DFT results

## orthorhombic CoPdPt<sub>14</sub> (Amm2)
DFT-r2SCAN results
nearest neighbours (Co–Pt): 2.72 Å
nearest neighbours (Pt–Pt): 2.73 Å
nearest neighbours (Pd–Pt): 2.74 Å

## Ni3Mn2Nb(PO4)6 (P1)
r²SCAN+U results
nearest neighbours (P–O): 1.49 Å
nearest neighbours (Nb–O): 1.89 Å
nearest neighbours (Ni–O): 1.91 Å
nearest neighbours (Mn–O): 1.97 Å

## PdIn2Sn2 (I41/amd)
DFT-r2SCAN results
nearest neighbours (Pd–In): 2.75 Å
nearest neighbours (Pd–Sn): 2.93 Å

## UH₂I₃ (C2/m)
r²SCAN+rVV10 results
nearest neighbours (H–H): 0.75 Å
nearest neighbours (U–I): 3.14 Å

## orthorhombic Sc<sub>2</sub>Zn<sub>3</sub>In (Fmmm)
DFT-r2SCAN results
nearest neighbours (Zn–Zn): 2.47 Å
nearest neighbours (Zn–In): 2.64 Å
nearest neighbours (Sc–Zn): 2.95 Å
nearest neighbours (Sc–In): 3.04 Å

## orthorhombic NbMoRhPt (Pmmm)
DFT-r2SCAN results
nearest neighbours (Nb–Mo): 2.77 Å
nearest neighbours (Rh–Pt): 2.77 Å

## triclinic Tl<sub>2</sub>SiSeS<sub>2</sub> (P-1)
r²SCAN+rVV10 results
nearest neighbours (Si–S): 2.08 Å
nearest neighbours (Si–Se): 2.23 Å
nearest neighbours (Tl–S): 2.99 Å

## monoclinic Mg<sub>8</sub>PdBi<sub>2</sub> (C2/m)
DFT-r2SCAN results
nearest neighbours (Mg–Pd): 2.66 Å
nearest neighbours (Mg–Bi): 2.98 Å

## orthorhombic Zr<sub>4</sub>Ti (Ibam)
DFT-r2SCAN results
nearest neighbours (Ti–Ti): 2.84 Å
nearest neighbours (Zr–Ti): 2.90 Å

## orthorhombic FrPaB<sub>2</sub>O<sub>6</sub> (Pmn2<sub>1</sub>)
DFT-r2SCAN results
nearest neighbours (B–O): 1.36 Å
nearest neighbours (Pa–O): 2.11 Å
nearest neighbours (Fr–O): 3.28 Å

## monoclinic Rb<sub>3</sub>PmF<sub>6</sub> (P2<sub>1</sub>/c)
DFT-r2SCAN results
nearest neighbours (Pm–F): 2.26 Å
nearest neighbours (Rb–F): 2.72 Å

## orthorhombic Cr<sub>3</sub>Co<sub>13</sub> (Amm2)
DFT-r2SCAN results
nearest neighbours (Co–Co): 2.43 Å
nearest neighbours (Cr–Cr): 2.45 Å

## tetragonal Hf<sub>2</sub>NiIr<sub>3</sub>Si<sub>4</sub> (P-4m2)
DFT-r2SCAN results
nearest neighbours (Ir–Si): 2.34 Å
nearest neighbours (Ni–Si): 2.38 Å
nearest neighbours (Hf–Si): 2.82 Å

## Ni2MnCl6 (C2/m)
r²SCAN+U+rVV10 results
nearest neighbours (Ni–Cl): 2.40 Å
nearest neighbours (Mn–Cl): 2.51 Å

## tetragonal K<sub>3</sub>CuO<sub>2</sub> (P4<sub>1</sub>2<sub>1</sub>2)
DFT-r2SCAN results
nearest neighbours (Cu–O): 1.79 Å
nearest neighbours (K–O): 2.62 Å

## rhombohedral PdTcF<sub>6</sub> (R-3)
DFT-r2SCAN results
nearest neighbours (Tc–F): 1.94 Å
nearest neighbours (Pd–F): 2.17 Å

## triclinic C<sub>14</sub>H<sub>15</sub>Cl<sub>2</sub>NS (P-1)
r²SCAN+rVV10 results
nearest neighbours (H–N): 1.07 Å
nearest neighbours (C–H): 1.08 Å
nearest neighbours (C–C): 1.37 Å
nearest neighbours (C–S): 1.72 Å
nearest neighbours (C–Cl): 1.74 Å
nearest neighbours (H–Cl): 1.94 Å

## monoclinic VO<sub>2</sub>(IO<sub>3</sub>) (Cc)
r²SCAN+rVV10 results
nearest neighbours (V–O): 1.59 Å
nearest neighbours (I–O): 1.76 Å

## FePt5 (P4/mmm)
DFT-r2SCAN results
nearest neighbours (Fe–Pt): 2.66 Å
nearest neighbours (Pt–Pt): 2.75 Å

## Ti12PtIn3 (P4/mmm)
DFT-r2SCAN results
nearest neighbours (Ti–Pt): 2.78 Å
nearest neighbours (Ti–Ti): 2.78 Å
nearest neighbours (Ti–In): 2.95 Å

## orthorhombic Ba<sub>3</sub>Ru<sub>2</sub>Sn<sub>7</sub> (Cmmm)
DFT-r2SCAN results
nearest neighbours (Ru–Sn): 2.62 Å
nearest neighbours (Ba–Ru): 3.48 Å
nearest neighbours (Ba–Sn): 3.50 Å

## orthorhombic K<sub>2</sub>CrF<sub>5</sub> (Pnma)
r²SCAN+U results
nearest neighbours (Cr–F): 1.87 Å
nearest neighbours (K–F): 2.62 Å

## tetragonal V<sub>2</sub>FeNiIr<sub>2</sub>Al<sub>2</sub> (P-4m2)
DFT-r2SCAN results
nearest neighbours (V–Fe): 2.53 Å
nearest neighbours (V–Ir): 2.53 Å
nearest neighbours (Ir–Al): 2.55 Å
nearest neighbours (Ni–Al): 2.55 Å

## tetragonal BaIn<sub>2</sub>Ge<sub>2</sub> (I4/mmm)
DFT-r2SCAN results
nearest neighbours (In–Ge): 2.81 Å
nearest neighbours (Ba–Ge): 3.67 Å